gaseous Cu(nacnac)(PF3)⁻, doublet, anion of: (N,N'-dimethyl-2,4-pentanediiminato)(trifluorophosphine)copper by ωB97X-D3(BJ) => Cu–N interatomic distance (central atom to ligand) 1.988 angstrom, Cu–P separation 2.216 angstrom, N-Cu-N bond angle 98 °, smallest angle subtended at copper by its nitrogen and phosphorus neighbours 130 °, θ<sub>max</sub>(N–Cu–P) 132 °
Co-Al compound CoAl in Pm-3m, no. 221, interstitial Ar diffusion by r2SCAN meta-GGA (remark: not checked against measurements; run without spin, though r2SCAN would give the crystal moments; the small cell strains the interstitial, raising its energy; the small cell strains the saddle, raising its energy) => classical energy barrier to three-dimensional migration (no ZPE) 0.27 eV, ZPE-corrected migration barrier for 3D diffusion 0.25 eV
bare (010) face of beta-Ga<sub>2</sub>O<sub>3</sub>, surface Ga atom (bonded to 3 O, and to F of the adsorbate; 0.1 Å below the adsorbate-free surface's top heavy atom; Ga-O 1.76 to 1.87 Å, Ga-adsorbate F 1.97 Å) beside reacted HF (split into F (on Ga) and H (on O)), areal coverage of 0.73 per square nanometer by r²SCAN on r²SCAN+rVV10 geometries (remark: the surface is metastable, as it has a lower form; other products may be lower) => Ga Bader charge (ground state) 1.91 e, Bader charge on core-ionised Ga, counting the hole's positive charge 2.30 e
(101)-oriented alpha-cristobalite SiO<sub>2</sub> with 4.9 Q3 Si-OH surface sites per nm², band of the Si-O stretch of O bonded to Hf and Si (mixed with the Hf-O stretch of O bonded to Hf and Si; one mode per cell) at the reacting site after the step O-Hf(C5H5)(NMe2)(OH)* + H2O → O-Hf(C5H5)(OH)2* + HNMe2 (earlier: HfCp(NMe2)3 binds at O-H and loses NMe2 as HNMe2, then H2O replaces the grafted group's NMe2 with OH, releasing HNMe2), in-plane cell area of 1.6 nm² by rev-vdW-DF2 (remark: not checked against measurements; the product may have lower forms) => infrared intensity I<sub>⊥</sub> (per cell, field perpendicular to the surface plane) 300 km/mol
baddeleyite-type HfO<sub>2</sub>, vacancy-S pair (V<sub>Hf</sub>–S<sub>O</sub>), charge -1, spin 1/2, on the O site with 3 Hf at a mean 2.08 Å, about C1 symmetry, nucleus: O with 2 Hf at 1.96 to 1.98 Å, 2.37 Å from the atom with the most spin by DD-PBE0 on HSE06 geometries (remark: this charge is never the stable one) => isotropic ¹⁷O hyperfine constant A<sub>iso</sub> -75.6 MHz, electron–nuclear dipolar coupling constant T for ¹⁷O (A∥ = A<sub>iso</sub> + 2T) -30.0 MHz, quadrupolar coupling constant χ of oxygen-17 -1.93 MHz, integrated spin magnetization in the atom's Voronoi volume 0.184 electrons
solid Ga(iPr-guan)2H, hypothetical molecular crystal built by substitution into the Al analogue's structure, P21/c, 4 f.u. per primitive cell by rev-vdW-DF2 => density ρ 1.225 g cm⁻³, length of the unique-axis lattice vector 9.023 angstrom
the aqueous cleavage of the Si-O bond of SiF3-OGa(OH)2(H2O) (a cluster model of a silicate of Ga) by HF2⁻, 3 further explicit waters, etchant at 1 mol/L, associative path by PBE0-D3(BJ)/SMD//B3LYP-D4 (remark: this method missed its lab check; the metal has fewer neighbors than in many solids, so may react far more easily than its film; the metal may hold too few waters; forms with a further bridge, which can be much lower, were left out) => free energy of activation ΔG<sub>act</sub> (25 °C, max. rise from reactants or any prior minimum) 44.2 kJ/mol, decadic logarithm of the Eyring–Polanyi rate per bond in s⁻¹ at 25 °C with etchant at 1 mol dm⁻³ 5.1
a 6-atom Sn cluster on β-Si3N4(10-10) with 4.5 NH2 and 4.5 NH per nm², lowest form found, unreacted with the surface by rev-vdW-DF2 (remark: the same calculation in r2SCAN+rVV10 missed its lab check) => energy to split into supported clusters of 4 and 2 atoms 2.22 eV, energy to split into supported clusters of 3 and 3 atoms 3.37 eV
beta-ZrF<sub>4</sub> (-111), reaction Zr* + 4 F* + 4 Ga(NMe2)3(g) → Zr vacancy + Zr(NMe2)4(g) + 4 GaF(NMe2)2(g) at a top Zr atom (originally bonded to 6 F), surface area of 1.80 nm² per cell by ωB97M-V//r²SCAN+rVV10 (remark: r2SCAN+rVV10 missed its lab check on which materials etch) => overall reaction energy per removed atom 4.88 eV
amorphous GeS<sub>2</sub> with one added Rh atom, charge +3, Fermi level at the gap centre, ⟨lowest-energy site⟩ averaged over the simulation cells by PBEsol on r²SCAN geometries (remark: not checked against measurements; a learned potential made the glass; the guest binds to a flaw of the glass in some cells; charge or spin leaves the guest in some cells; an electronic state is unsure; the glass settled further in some cells) => solution energy relative to bulk Rh 2.45 eV, solution energy referenced to the isolated Rh atom -4.23 eV
In-Ga-Zn oxide (amorphous, 1:1:2 metal atomic ratio), Ga atom (bonded to 4 O; 3.44 Å from the defect) at interstitial H (charge -1; as a hydroxyl; nearest metals Ga at 2.3 Å, Zn at 2.4 Å, In at 3.0 Å, Ga at 3.1 Å and In at 3.1 Å) by r2SCAN meta-GGA (remark: not checked against measurements; a learned potential made the glass; it may ionize in a larger cell; metals trap two of the electrons, and in HSE06 such forms are almost never as stable as charge +1; without the cell's charged background, about 0.2 eV higher per unit of positive charge; with the core hole its sign may differ) => initial-state Ga 1s core-level shift (CLS) from the mean Ga binding energy in the defect-free film 0.17 eV, change in the atom's initial-state Ga 1s binding energy on introducing the defect -0.12 eV
amorphous Ga-Zn oxide (Ga:Zn = 2:1), O atom (bonded to 3 Ga; 3.96 Å from the defect) at an O vacancy (charge +2; the missing O was bonded to 2 Ga and 2 Zn; nearest metals Ga at 2.1 Å, Zn at 2.2 Å, Ga at 2.4 Å, Ga at 3.5 Å and Zn at 3.5 Å) by HSE06 on r²SCAN geometries (remark: such values missed their lab check; a learned potential made the glass; includes a lasting rearrangement of the glass) => ¹⁷O quadrupolar coupling constant C_Q 5.33 MHz
WN in Pm-3m, Cl trapped at a vacancy of W by RPBE on rescaled r²SCAN geometries (remark: not checked against measurements; the lowest interstitial has a host atom off its site, which may take a high barrier to reach; in the undisturbed crystal it would dissolve less, bind to vacancies much more strongly and perhaps move faster) => log₁₀ c<sub>v</sub> for 50% Cl trapping at 100 °C (c<sub>v</sub> in vacancies per host atom) -53.0, log₁₀ c<sub>v</sub> for 50% Cl trapping at 400 °C (c<sub>v</sub> in vacancies per host atom) -29.5, log₁₀ c<sub>v</sub> for 50% Cl trapping at 800 °C (c<sub>v</sub> in vacancies per host atom) -18.6
180°-twisted (antiparallel) SnS<sub>2</sub> bilayer whose stacking slides from AbC AcB to AbC BaC, under -4% biaxial strain, stacking listed bottom to top, anions in uppercase by optB86b-vdW (remark: not checked against measurements; this method probably binds layers somewhat too strongly) => energy per unit area required to separate the layers 20.47 meV/Å^2, interlayer slip barrier 14.31 meV per unit cell, sliding energy barrier per unit area 1.332 meV/Å^2
dimer-reconstructed Ge(100)-(2×1) surface, each dimer atom capped by one H, after uptake of 4.7 HCl nm⁻², reaction HCl(g) → HCl(surface, split or whole), surface area of 1.28 nm² per cell by RPBE//r²SCAN+rVV10 (remark: r2SCAN+rVV10 missed its lab check on metals; a rebuilt layer, which a real surface needn't reach) => mean ΔE<sub>rxn</sub> from zero up to this coverage -0.12 eV, average reaction energy from 3.1 per nm² to this coverage -0.18 eV
theta-Al<sub>2</sub>O<sub>3</sub> in C2/m, no. 12, Mg-Mg pair (Mg<sub>Al</sub>–Mg<sub>Al</sub>), ground-state configuration in each charge state by HSE06 hybrid DFT (remark: the supercell may bias an open shell's anisotropy; not checked against measurements) => ΔE<sub>f</sub> (q = 0) at a hydrostatic volume change ΔV/V<sub>0</sub> = -1.5% 233 meV, ΔE<sub>f</sub> (q = 0) at a hydrostatic volume change ΔV/V<sub>0</sub> = +1.5% -236 meV, strain-induced shift in formation energy under -2% in-plane biaxial strain on (001), charge state q = 0 495 meV, ΔE^f (q = 0, σ ∥ [100], ε = -1%) 52 meV, ΔE^f (q = 0, σ ∥ [100], ε = +1%) -53 meV